Simulation summary

At the PBEsol on HSE06 geometries level, the (S_O–H_i) defect complex in monoclinic hafnium(IV) oxide in P21/c, monoclinic (charge 0, spin 1/2, on the O site with 3 Hf at a mean 2.08 Å, about C1 symmetry, nucleus: O with 4 Hf at 2.14 to 2.28 Å, 4.58 Å from the atom with the most spin) (remark: this charge is never the stable one) shows an isotropic ¹⁷O hyperfine coupling a of -12.1 MHz, an axial ¹⁷O hyperfine coupling b (A∥ = a + 2b) of -2.27 MHz, a quadrupole coupling eQVzz/h of ¹⁷O of -0.82 MHz and a net spin on the atom (in its Voronoi cell) of 0.021 electrons.
According to PBEsol on HSE06 geometries, the (Hf_Si–Cu_i) defect complex in α-quartz silicon(IV) oxide in P3221, trigonal (charge 0, spin 1/2, about C1 symmetry, nucleus: O with 2 Si at 1.63 to 1.64 Å and 1 Cu at 2.17 Å, 2.17 Å from the atom with the most spin) (remark: this charge is never the stable one) has an isotropic ¹⁷O hyperfine coupling a of -34.0 MHz, an axial ¹⁷O hyperfine coupling b (A∥ = a + 2b) of -2.56 MHz, a quadrupole coupling eQVzz/h of ¹⁷O of -4.80 MHz and a net spin on the atom (in its Voronoi cell) of 0.024 electrons.
At the HSE level, F on O's site next to N on O's site in θ-Al2O3 in C2/m (charge +1, spin 1/2, on the O site with 3 Al at a mean 1.83 Å and the O site with 3 Al at a mean 1.79 Å, about C1 symmetry, nucleus: O with 3 Al at 1.76 to 1.90 Å, 2.62 Å from the atom with the most spin) shows an isotropic ¹⁷O hyperfine coupling a of -22.0 MHz, an axial ¹⁷O hyperfine coupling b (A∥ = a + 2b) of -9.79 MHz, a quadrupole coupling eQVzz/h of ¹⁷O of 2.99 MHz, a field-gradient asymmetry η of 0.37, a net spin on the atom (in its Voronoi cell) of 0.056 electrons and a net s spin on the atom (in its PAW sphere) of 0.003 electrons.
According to PBEsol on HSE06 geometries, the (Al_Zr–Al_Zr) defect complex in hafnium zirconate in Pc, monoclinic (polar orthorhombic phase, Hf and Zr in alternate (001) planes, charge -1, spin 1/2, about C1 symmetry, nucleus: O with 1 Al at 1.86 Å, 1 Hf at 2.14 Å and 1 Zr at 2.29 Å, 2.85 Å from the atom with the most spin) (remark: this charge is never the stable one) has an isotropic ¹⁷O hyperfine coupling a of -5.04 MHz, an axial ¹⁷O hyperfine coupling b (A∥ = a + 2b) of -8.90 MHz, a quadrupole coupling eQVzz/h of ¹⁷O of 2.14 MHz and a net spin on the atom (in its Voronoi cell) of 0.056 electrons.
At the DD-PBE0 on HSE06 geometries level, F on O's site next to interstitial H in HfSiO4 in I41/amd (charge +1, spin 1/2, about C1 symmetry, nucleus: O with 1 Si at 1.61 Å and 2 Hf at 2.15 to 2.25 Å, 2.06 Å from the atom with the most spin) (remark: this charge is never the stable one) shows an isotropic ¹⁷O hyperfine coupling a of -47.1 MHz, an axial ¹⁷O hyperfine coupling b (A∥ = a + 2b) of -15.2 MHz, a quadrupole coupling eQVzz/h of ¹⁷O of -3.01 MHz and a net spin on the atom (in its Voronoi cell) of 0.084 electrons.
According to r2SCAN on HSE06 geometries, the (Ti_Ga–Va_Ga) defect complex in monoclinic gallium sesquioxide (charge +1, spin 1/2, on the Ga site with 4 O at a mean 1.84 Å and the Ga site with 4 O at a mean 1.84 Å, about C2 symmetry, nucleus: O with 4 Ga at 1.88 to 2.09 Å, 2.79 Å from the atom with the most spin, mean of 2 alike) (remark: the ground state is unsure; may be spin-contaminated; in a test radical the isotropic part was over 25% off the all-electron value) has an isotropic ¹⁷O hyperfine coupling a of -3.61 MHz and an axial ¹⁷O hyperfine coupling b (A∥ = a + 2b) of -4.83 MHz.
At the HSE level, the (F_O–Va_Mg) defect complex in magnesium monoxide (charge +2, spin 3/2, about C2v symmetry, nucleus: O with 6 Mg at 2.08 to 2.14 Å, 2.93 Å from the atom with the most spin, mean of 4 alike) (remark: HSE06, which gave the structure, may spread the hole too far) shows an isotropic ¹⁷O hyperfine coupling a of -0.75 MHz, an axial ¹⁷O hyperfine coupling b (A∥ = a + 2b) of -1.85 MHz, a quadrupole coupling eQVzz/h of ¹⁷O of -0.73 MHz, a field-gradient asymmetry η of 0.53, a net spin on the atom (in its Voronoi cell) of 0.031 electrons and a net s spin on the atom (in its PAW sphere) of 0.001 electrons.
At the HSE level, an Ir_Ti center in tetragonal strontium titanium trioxide (charge 0, spin 1/2, about C1 symmetry, nucleus: O with 1 Ti at 1.94 Å, 1 Ir at 1.97 Å and 2 Sr at 2.67 to 2.70 Å, 1.97 Å from the atom with the most spin, mean of 2 alike) (remark: some of the distortion may be the host's own) shows an isotropic ¹⁷O hyperfine coupling a of -3.94 MHz, an axial ¹⁷O hyperfine coupling b (A∥ = a + 2b) of -11.3 MHz, a quadrupole coupling eQVzz/h of ¹⁷O of -4.85 MHz, a field-gradient asymmetry η of 0.39, a net spin on the atom (in its Voronoi cell) of 0.071 electrons and a net s spin on the atom (in its PAW sphere) of 0.001 electrons.
At the DD-PBE0 on HSE06 geometries level, the (Nb_Zr–Y_Zr) defect complex in monoclinic zirconium(IV) oxide in P21/c, monoclinic (charge -1, spin 1/2, about C1 symmetry, nucleus: O with 1 Nb at 2.02 Å and 2 Zr at 2.09 to 2.14 Å, 2.02 Å from the atom with the most spin) shows an isotropic ¹⁷O hyperfine coupling a of 3.54 MHz, an axial ¹⁷O hyperfine coupling b (A∥ = a + 2b) of -3.52 MHz, a quadrupole coupling eQVzz/h of ¹⁷O of -1.53 MHz and a net spin on the atom (in its Voronoi cell) of 0.029 electrons.
At the PBEsol on HSE06 geometries level, Tc on Zn's site in B4 ZnO (charge +1, spin 2, about Cs symmetry, nucleus: O with 3 Zn at 1.95 to 1.98 Å and 1 Tc at 2.19 Å, 2.19 Å from the atom with the most spin) shows an isotropic ¹⁷O hyperfine coupling a of -22.9 MHz, an axial ¹⁷O hyperfine coupling b (A∥ = a + 2b) of -1.52 MHz, a quadrupole coupling eQVzz/h of ¹⁷O of -0.59 MHz and a net spin on the atom (in its Voronoi cell) of 0.156 electrons.